Computed values

compound & space group & case & functional & remark & result \\
\hline
matlockite-type SrBrF & P4/nmm, no. 129 & electron carriers & HSE06 + spin-orbit coupling & - & 600 K Seebeck coefficient when doped to 1e+18 carriers per cubic centimeter -526 uV/K; 600 K Seebeck coefficient when doped to 1e+19 carriers per cubic centimeter -331 uV/K; 600 K Seebeck coefficient when doped to 1e+20 carriers per cubic centimeter -154 uV/K \\
GeIr$_{2}$Se$_{5}$ & P2/m, no. 10 & electron carriers & r2SCAN + spin-orbit coupling & The undoped crystal's own electrons and holes change the coefficient by 10 μV/K or more up to 10¹⁸ per cm³ at 600 K and up to 10¹⁹ at 900 K, and the second set's often at heavier doping and lower temperature too. Those values hang on the gap, and on giving electrons and holes the same relaxation time. r2SCAN usually makes a gap too narrow. HSE06 gives these bands a gap of 1.30 eV & 600 K Seebeck coefficient when doped to 1e+18 carriers per cubic centimeter -584 uV/K; 600 K Seebeck coefficient when doped to 1e+19 carriers per cubic centimeter -396 uV/K; 600 K Seebeck coefficient when doped to 1e+20 carriers per cubic centimeter -201 uV/K; 600 K Seebeck coefficient when doped to 1e+21 carriers per cubic centimeter -63 uV/K \\
C$_{6}$H$_{6}$BrCdNO$_{3}$ & P$\bar{1}$, no. 2 & electron carriers & HSE06 + spin-orbit coupling & - & 600 K Seebeck coefficient when doped to 1e+18 carriers per cubic centimeter -713 uV/K; 600 K Seebeck coefficient when doped to 1e+19 carriers per cubic centimeter -514 uV/K; 600 K Seebeck coefficient when doped to 1e+20 carriers per cubic centimeter -315 uV/K; 600 K Seebeck coefficient when doped to 1e+21 carriers per cubic centimeter -110 uV/K \\
YCu$_{2}$ScTe$_{4}$ & P2/m, no. 10 & electron carriers & r2SCAN + spin-orbit coupling & The undoped crystal's own electrons and holes change the coefficient by 10 μV/K or more up to 10¹⁸ per cm³ at 300 K, up to 10¹⁹ at 600 K and up to 10²⁰ at 900 K, and the second set's often at heavier doping and lower temperature too. Those values, of which some even have their sign reversed, hang on the gap, and on giving electrons and holes the same relaxation time. r2SCAN usually makes a gap too narrow. HSE06 gives these bands a gap of 0.49 eV & 600 K Seebeck coefficient when doped to 1e+18 carriers per cubic centimeter 16 uV/K; 600 K Seebeck coefficient when doped to 1e+19 carriers per cubic centimeter -148 uV/K; 600 K Seebeck coefficient when doped to 1e+20 carriers per cubic centimeter -133 uV/K; 600 K Seebeck coefficient when doped to 1e+21 carriers per cubic centimeter -102 uV/K \\
LiHgPO4 & P-421m & holes in the valence band & HSE06 + spin-orbit coupling & - & 600 K Seebeck coefficient when doped to 1e+18 carriers per cubic centimeter 777 uV/K; 600 K Seebeck coefficient when doped to 1e+19 carriers per cubic centimeter 578 uV/K; 600 K Seebeck coefficient when doped to 1e+20 carriers per cubic centimeter 380 uV/K; 600 K Seebeck coefficient when doped to 1e+21 carriers per cubic centimeter 185 uV/K \\
MgBe$_{2}$S$_{3}$ & Cc, no. 9 & electron carriers & r2SCAN + spin-orbit coupling & - & 600 K Seebeck coefficient when doped to 1e+18 carriers per cubic centimeter -479 uV/K; 600 K Seebeck coefficient when doped to 1e+19 carriers per cubic centimeter -285 uV/K; 600 K Seebeck coefficient when doped to 1e+20 carriers per cubic centimeter -132 uV/K \\
Ca$_{4}$MgF$_{10}$ & I4/m, no. 87 & electron carriers & HSE06 + spin-orbit coupling & - & 600 K Seebeck coefficient when doped to 1e+18 carriers per cubic centimeter -508 uV/K; 600 K Seebeck coefficient when doped to 1e+19 carriers per cubic centimeter -312 uV/K; 600 K Seebeck coefficient when doped to 1e+20 carriers per cubic centimeter -134 uV/K \\
LaAlH$_{6}$ & R$\bar{3}$m, no. 166 & electron carriers & r2SCAN + spin-orbit coupling & - & 600 K Seebeck coefficient when doped to 1e+18 carriers per cubic centimeter -646 uV/K; 600 K Seebeck coefficient when doped to 1e+19 carriers per cubic centimeter -450 uV/K; 600 K Seebeck coefficient when doped to 1e+20 carriers per cubic centimeter -267 uV/K; 600 K Seebeck coefficient when doped to 1e+21 carriers per cubic centimeter -126 uV/K \\
monoclinic ZrO$_{2}$ & - & electron carriers & r2SCAN + spin-orbit coupling & - & 600 K Seebeck coefficient when doped to 1e+18 carriers per cubic centimeter -708 uV/K; 600 K Seebeck coefficient when doped to 1e+19 carriers per cubic centimeter -510 uV/K; 600 K Seebeck coefficient when doped to 1e+20 carriers per cubic centimeter -314 uV/K; 600 K Seebeck coefficient when doped to 1e+21 carriers per cubic centimeter -136 uV/K \\
YBiS$_{3}$ & P2$_{1}$/m, no. 11 & hole-type charge carriers & r2SCAN + spin-orbit coupling & - & 600 K Seebeck coefficient when doped to 1e+18 carriers per cubic centimeter 572 uV/K; 600 K Seebeck coefficient when doped to 1e+19 carriers per cubic centimeter 374 uV/K; 600 K Seebeck coefficient when doped to 1e+20 carriers per cubic centimeter 187 uV/K; 600 K Seebeck coefficient when doped to 1e+21 carriers per cubic centimeter 66 uV/K \\
SnGe3Te4 & Pmn21 & holes & r2SCAN + spin-orbit coupling & The undoped crystal's own electrons and holes change the coefficient by 10 μV/K or more up to 10¹⁸ per cm³ at 600 K and up to 10¹⁹ at 900 K, and the second set's often at heavier doping and lower temperature too. Those values hang on the gap, and on giving electrons and holes the same relaxation time. r2SCAN usually makes a gap too narrow. HSE06 gives these bands a gap of 0.64 eV & 600 K Seebeck coefficient when doped to 1e+18 carriers per cubic centimeter 455 uV/K; 600 K Seebeck coefficient when doped to 1e+19 carriers per cubic centimeter 384 uV/K; 600 K Seebeck coefficient when doped to 1e+20 carriers per cubic centimeter 208 uV/K; 600 K Seebeck coefficient when doped to 1e+21 carriers per cubic centimeter 80 uV/K \\
Bi$_{2}$SeS$_{2}$ & Immm, no. 71 & electron carriers & r2SCAN + spin-orbit coupling & The undoped crystal's own electrons and holes change the coefficient by 10 μV/K or more up to 10¹⁹ per cm³ at 600 K and up to 10¹⁹ at 900 K, and the second set's often at heavier doping and lower temperature too. Those values hang on the gap, and on giving electrons and holes the same relaxation time. r2SCAN usually makes a gap too narrow. HSE06 gives these bands a gap of 0.41 eV & 600 K Seebeck coefficient when doped to 1e+18 carriers per cubic centimeter -143 uV/K; 600 K Seebeck coefficient when doped to 1e+19 carriers per cubic centimeter -304 uV/K; 600 K Seebeck coefficient when doped to 1e+20 carriers per cubic centimeter -158 uV/K; 600 K Seebeck coefficient when doped to 1e+21 carriers per cubic centimeter -56 uV/K \\